Computed values

According to LDA, GaN (wurtzite), Mg content 25% and Ge content 25% of cation sites (zero stress, single Ga24Mg12Ge12N48 SQS, homogeneous polarization switching via the nonpolar h-BN-like phase) (remark: the same calculation in r2SCAN+rVV10 missed its lab check; real films switch at far lower fields) has a theoretical intrinsic coercivity from the steepest slope of the polarization-reversal path, forward of 37.7 MV/cm and an intrinsic switching field from the maximum slope of the energy path, backward of 36.1 MV/cm.
At the r2SCAN-D4//ωB97X-D3(BJ) level, the gas-phase dissociation LaCl2(NEt2) → LaCl(NEt2) + Cl (remark: not checked against measurements) shows a bond dissociation energy D_0 of 5.28 eV.
At the HISS level, an As dangling bond (backed by one Al, one Ga and one In) with added SH near the interface of Al2O3 on As-terminated In0.5Ga0.5As(001) (0.8 Å from interface 2 on the In0.5Ga0.5As side, bottom As-terminated In0.5Ga0.5As(001) surface in contact with Al2O3) (remark: one site in one model; the defect moves or rebonds away from this site; the site was built around H, so may be tight; a lower structure may be missing; the passivant also bonds to other atoms; includes a wider rearrangement of the stack; a nearby site is lower; a lower state of another sort isn't counted; not checked against measurements) shows a passivation reaction energy (negative if exothermic) exchanging atoms with orthorhombic S8 and H2 molecules (Fermi level at mid-gap of In0.5Ga0.5As) of -0.55 eV and a passivation energy ΔE_pass with H2S as precursor and 1/2 H2 as by-product (negative = exothermic), EF at midgap of In0.5Ga0.5As of -0.05 eV.
At the r2SCAN + one-dimensional multiphonon theory with HSE06 coupling level, a tantalum-for-hafnium substitution (Ta_Hf) in ordered Hf0.5Zr0.5O2 in Pc (spin state with total moment 1 μB for defect charge 0 and 2 μB for defect charge -1) (remark: from an extrapolated curve; such values missed their lab check badly, and real capture can be far faster) shows a σn (direct multiphonon, 300 K, q = 0) of 1.2e-15 cm².
According to LAK on r2SCAN geometries, an In atom (bonded to 6 O; 3.14 Å from the defect) at interstitial H (charge +1; as a hydroxyl; nearest metals Ga at 2.4 Å, Ga at 2.5 Å, Zn at 2.9 Å, In at 3.1 Å and Ga at 3.2 Å) in amorphous In-Ga-Zn oxide (In:Ga:Zn = 1:2:1) (remark: such values missed their lab check, which had only other elements; a learned potential made the glass) has a C_Q(¹¹⁵In) of 125 MHz.
At the r2SCAN level, an H atom (of a hydroxyl; nearest O at 0.973 and 1.97 Å; its O has Ga at 1.93 Å (which has 5 O), Ga at 2.09 Å (4 O)) at interstitial H (charge -1; as a hydroxyl; nearest metals Ga at 2.4 Å, Ga at 2.5 Å, Ga at 2.6 Å, Ga at 2.8 Å and Zn at 3.0 Å) in amorphous Ga-Zn oxide (Ga:Zn = 2:1) (remark: such values missed their lab check, which had only other elements; a learned potential made the glass; metals trap two of the electrons; includes a lasting rearrangement of the glass) shows a ²H quadrupolar coupling constant (C_Q) of 0.267 MHz and a η (EFG) of 0.02.
At the r2SCAN on HSE06 geometries level, a pair made of a gallium-for-aluminum substitution and an yttrium-for-aluminum substitution (Ga_Al–Y_Al) in sapphire (Al2O3) (charge +1, spin 1/2, about C1 symmetry, nucleus: Ga with 5 O at 1.84 to 2.10 Å, part of the defect, 2.44 Å from the atom with the most spin) shows a ⁶⁹Ga quadrupole coupling constant of 25.6 MHz and a Voronoi spin population of the atom of -0.002 electrons.
According to rev-vdW-DF2, splitting of chemisorbed SiBr2N(CH3)2 into adsorbed SiBrN(CH3)2 and a bromine adatom on Si-terminated Mo5Si3(110) has a Si–Br distance in the transition state, breaking bond of 2.83 Å, a magnitude of the imaginary vibrational wavenumber at the saddle point, slab kept rigid of 71 cm^-1, a net Bader charge on the adsorbate in the activated complex of -0.43 e and a zero-point energy correction to the forward activation energy of -0.02 eV.
At the binary-encounter-Bethe (BEB) theory on G0W0 levels//ωB97X-D3(BJ) level, gaseous AsF2Br (name: bromodifluoroarsine) (remark: this method missed its lab check) shows a σ_max (total electron-impact ionization) of 9.33 Å².
According to r2SCAN on HSE06 geometries, a pair made of a hafnium-for-silicon substitution and a hafnium-for-silicon substitution (Hf_Si–Hf_Si) in α-quartz O2Si in P3221 (charge +1, spin 1/2, about C1 symmetry, nucleus: Hf with 4 O at 1.90 to 2.08 Å, part of the defect, 2.08 Å from the atom with the most spin) (remark: the isotropic part lacks core polarization) has a ¹⁷⁷Hf Fermi contact hyperfine interaction of -25.2 MHz and a dipolar ¹⁷⁷Hf hyperfine coupling constant T (A∥ = a_iso + 2T) of 4.17 MHz.
According to r2SCAN+rVV10//rev-vdW-DF2, CH2 adsorbed on Si-terminated PtSi(011) (axes b < a < c) precovered with 3.8 CH3 per nm² (periodic surface cell of 1.58 square nanometres) (remark: the same calculation in rev-vdW-DF2 missed its lab check on clean surfaces; an adsorbed state may be short-lived) has a weakening of adsorption relative to the clean surface (positive if weaker) of -0.06 eV.
At the r2SCAN level, Br at the Σ3 (111)[1-10] symmetric tilt grain boundary of bcc Mo (substituted for the most compressed Mo atom, one solute atom per 0.69 nm² of grain boundary) (remark: this method missed its lab check) shows an E_seg relative to a substitutional site in bulk Mo (negative if bound) of -1.41 eV.